DFT results

Calculations on a substitutional P impurity at the O site (P_{O}) in haydeeite (MgH6Cu3O6Cl2) (1 in 18) with HSE yield a cell length a of 6.364 Å, a c-axis length of 5.919 Å, a d_avg (doped site to nearest atom) of 1.405 Å and a lattice volume change on a per-atom basis of 3.193 %.

With HSE, we obtain for a substitutional N impurity at the O site (N_{O}) in dolomite-type CaCoC2O6 (1 in 24) a cell length a of 4.820 Å, a c-axis length of 16.14 Å, a d_avg (doped site to nearest atom) of 1.320 Å and a lattice volume change on a per-atom basis of 0.260 %.